First-principles data

Q: What does GGA-PBEsol give for cubic ordered Ba₀.₂₅Sr₀.₇₅Te (Pm-3m)?
A: The formation energy from the elements is -1.7 eV atom⁻¹.

Q: What does LDA give for monoclinic YSc₃In₂P₆ (C2/m)?
A: The average DOS within approximately ±0.4 eV of the Fermi level is 0.226 states/eV per atom.

Q: What does r²SCAN give for a (11-20)-oriented surface of trigonal Ta₂Nb₂CN₃ (P3m1) (4.5 Å film)?
A: The workfunction is 4.1 eV.

Task: estimate the GGA-PBEsol result for a (010)-oriented surface of monoclinic ordered NbAs₀.₅P₀.₅ (Pc) (14.3 Å film).
Answer: E_vac − E_CBM 4.1 eV

Q: What does GGA-PBE give for Ga2Al2AsP3 (Fmm2)?
A: The volumetric mass density is 3.484 g cm⁻³, the avg. NN distance rNN is 2.395 Å, the unit-cell parameter a is 7.871 Å, the b is 7.871 Å, the c-axis length is 11.12 Å and the As–neighbour distance averaged over the 4 closest atoms is 2.463 Å.

Task: estimate the GGA-PBE result for the (100) surface of CaMnFeP2 (I-4m2) (7.6 Å film) (remark: doubtful: it includes the strain energy of another functional's geometry).
Answer: surface energy σ 2.0 J/m2

Q: What does LDA give for neutral hydrogen at an interstitial site (Hᵢ) in benitoite (BaTiSi₃O₉) (28-atom cell)?
A: The total magnetic moment per cell is 1 Bohr magnetons and the largest on-site spin moment is 0.523 Bohr magnetons.

Task: estimate the LDA result for BiAuO3 (Ama2) (remark: doubtful: it includes the strain energy of another functional's geometry).
Answer: formation energy from the elements -0.9 eV atom⁻¹